r2SCAN meta-GGA run on SrTm2O4 [Pnma, #62], (100) face, top layer a half layer of Sr, then O (remark: 4f levels left out) finished: filled surface states above valence top = 0.21 eV, empty surface states below conduction bottom = 1.57 eV, tensile surface stress averaged over directions = 0.2 N/m
r2SCAN meta-GGA run on WCo7 [P-6m2, #187], Sn as a dilute alloying solute (remark: it replaces W) finished: heat of solution at saturation = 0.11 eV, change of volume = 5.9 Å³ per solute atom
r2SCAN meta-GGA run on half-Heusler ErAuSn, (100) face, top layer a half layer of Au, then ErSn finished: surface energy = 1.3 J/m2
HSE06 hybrid DFT run on 1T-HfS2 [P-3m1], interstitial S (remark: further charges may be stable) finished: transition level above valence band (+2/0) = 0.16 eV, transition level below conduction band (+2/0) = 1.72 eV
r²SCAN with HSE06 band edges run on α-strontium orthophosphate [R-3m, #166], substitutional S on the O site, 6c site (0, 0, 0.33) finished: transition level above valence band (+2/0) = 1.57 eV, transition level below conduction band (+2/0) = 5.87 eV, transition level above valence band (0/-2) = 6.30 eV, transition level below conduction band (0/-2) = 1.14 eV
r2SCAN meta-GGA run on Mn3Al9Si [P6_3/mmc, #194], As as a dilute alloying solute (remark: it replaces Al) finished: heat of solution at saturation = 1.76 eV, change of volume = 0.0 Å³ per solute atom
r²SCAN+rVV10 run on PbGa2ZrCl8 [P2/m, #10] finished: energy above hull = 100 meV/atom, cohesive energy = 3.62 eV/atom, density = 3.38 g/cm³, formation energy with spin-orbit coupling = -1.454 eV/atom
r²SCAN+rVV10 run on Sn4Se3S [Pm], (10-1) surface, ending in Sn over Sn and Se finished: mean surface energy = 0.38 J/m², mean tensile surface stress averaged over directions = 0.7 N/m
HSE06 hybrid DFT run on Ba8In8O19 [Cm], (010) surface, ending in Ba over In2O4, from the bulk band edges finished: ionization potential = 3.8 eV
r2SCAN meta-GGA run on CaIr3Si7 [R-3c, #167], (11-23) face, top layer Ca, then Si and, on the other side, top layer Si, then Si and 2 Si finished: mean surface energy = 1.43 J/m², mean tensile surface stress averaged over directions = 2.2 N/m
r²SCAN with HSE06 band edges run on MgZn2Se3 [Cc, #9], substitutional F on the Se site, site at 0.37 0.41 0.12, multiplicity 4, Wyckoff letter a finished: emission width at 300 K (hole capture at charge -1) = 0.48 eV
r²SCAN+rVV10 run on In3Te4 [R-3m], In and Te on each other's sites, charge: 0 finished: energy to exchange two nearby atoms = 1.77 eV
r²SCAN+U+rVV10 run on C2H7MnO8P [P21/c] finished: exfoliation energy = 51.0 meV/Å², exfoliation energy = 57 meV/atom, exfoliation energy without relaxing the layer = 72.6 meV/Å², layer ionisation energy = 5.65 eV
r²SCAN+U run on trirutile cobalt(II) antimonate, neutral vacant Co site, cobalt-rich environment finished: formation energy = 5.4 eV
r2SCAN meta-GGA run on SrCa2LaAu4 [R-3m, #166], (0001) face, top layer Sr, then Au and, on the other side, top layer Au, then Ca finished: mean surface energy = 0.67 J/m², mean tensile surface stress averaged over directions = 1.1 N/m
r²SCAN+rVV10 with HSE06 band edges run on CuAu-ordered Ga2SbAs [P-4m2], As on Ga's site (remark: further charges may be stable) finished: unpaired electrons (charge +1) = 1, unpaired electrons (charge 0) = 0.00
r2SCAN meta-GGA run on La5Rh4 [Pnma], (100) surface, ending in Rh over 2 La and 2 La finished: tensile surface stress averaged over directions = 0.8 N/m
DD-RSH-CAM run on molybdenite (molybdenum(IV) sulfide) [P6_3/mmc, #194], substitutional Hf on the Mo site finished: zero phonon line (hole capture at charge -2) = 0.80 eV, relaxation energy (hole capture at charge -2) = 0.02 eV, emission peak if radiative (hole capture at charge -2) = 0.78 eV, emission width at 300 K (hole capture at charge -2) = 0.07 eV
HSE06 hybrid DFT run on SrHfV2O8 [C2/m, #12], (11-2) face, top layer O, then O, from the bulk band edges finished: ionization potential = 8.7 eV
r2SCAN meta-GGA run on Ir0.367Ga0.633As [F-43m, #216], random solid solution finished: volume = 22 Å³/atom
r²SCAN with HSE06 band edges run on ZnGaAsS [R3m], As on S's site, in the growth that favours it most finished: formation energy with Fermi level at valence band top (charge 0) = 0.58 eV, formation energy with Fermi level at valence band top (charge -1) = 0.63 eV
r2SCAN meta-GGA run on YScO3 (yttrium orthoscandate) [R-3, #148], (01-12) face, top layer O, then O and Y finished: surface energy = 1.2 J/m2
r2SCAN meta-GGA run on Ba2SrTeO6 [C2/m], (20-1) surface, ending in half a plane of Sr over BaO2 finished: empty surface states below conduction bottom = 1.67 eV, tensile surface stress averaged over directions = 1.3 N/m
DD-RSH-CAM run on IrS2 (iridium(IV) sulfide) [Pnma, #62], substitutional P on the S site, 4c site (0.26, 0.25, 0.68) finished: transition level above valence band (0/-1) = 0.05 eV, transition level below conduction band (0/-1) = 0.92 eV
r²SCAN+rVV10 run on rocksalt lead sulphide, electron trapped by its own lattice distortion (remark: no self-trapped carrier was found) finished: trapping energy = 0.00 eV
r2SCAN meta-GGA run on Al8SiO14 [Pmc2_1, #26], Al–Si antisite pair, charge: 0 finished: energy to exchange two nearby atoms = -1.38 eV
HSE06 hybrid DFT run on CaCoTe2O8 [Cmmm, #65], (010) face, top layer 2 O, then CaCoTe2O4, from the bulk band edges finished: electron affinity = 5.4 eV
r2SCAN meta-GGA run on LaRh2P2 [P4/nmm], (001) surface, ending in La over Rh and, on the other side, ending in P over 2 Rh finished: mean surface energy = 1.57 J/m², mean tensile surface stress averaged over directions = -0.7 N/m
r²SCAN+rVV10 with HSE06 band edges run on RbCdCl3 [Pnma], interstitial Rb, in the growth that favours it most (remark: further charges may be stable) finished: formation energy with Fermi level in mid gap = 2.00 eV
r2SCAN meta-GGA run on CdZnGe2As4 [I-4, #82], (100) face, top layer 2 As, then CdZnGe2, from the bulk band edges finished: ionization potential = 4.9 eV
r2SCAN meta-GGA run on In2TeO6 (indium tellurate) [P321, #150], hole self-trapping finished: trapping energy = 0.70 eV, level above valence band = 1.84 eV, distortion energy = 1.14 eV, hopping barrier = 0.25 eV
r2SCAN meta-GGA run on Sc5AsS4 [Immm, #71], (105) face, top layer Sc5AsS4, then Sc5AsS4 finished: surface energy = 0.6 J/m2